First-principles data

Crystal & System & Theory & Remark & Result \\
\hline
a Ge dangling bond (backed by two Si and one Ge) with added NH2 near the interface of SiO2 on relaxed Si0.5Ge0.5(001) & 0.9 Å into the Si0.5Ge0.5 from interface 1 & r²SCAN & one site in one model; this method missed its lab check & N-H bond length (charge state 0) 1.013 Å; harmonic N-H stretch wavenumber (charge state 0) 3547 cm-1; anharmonic N-H stretch wavenumber (charge state 0) 3405 cm-1; harmonic N-D stretch wavenumber (charge state 0) 2592 cm-1; anharmonic N-D stretch wavenumber (charge state 0) 2515 cm-1 \\
Ta substituting for Si at the (113) twin boundary in C54 TiSi2 & one solute atom per 0.72 nm², with a the shortest axis and c the longest & RPBE & not checked against measurements; the fracture surfaces are metastable & Rice-Wang change in the work of separation per solute atom (negative if embrittling) (solute at its most stable site on either fracture surface) -0.05 eV \\